Calculated properties

KGeH3 (space group P21/m) by PBEsol => polycrystalline shear wave velocity 1.868 km s⁻¹, Debye temperature (elastic) 245.0 K
Ni2Pt2AlSi7 (space group Fmm2) by MACE-MPA-0 (machine-learned potential) => polycrystalline shear wave velocity 2.306 km s⁻¹, Debye temperature (elastic) 314.4 K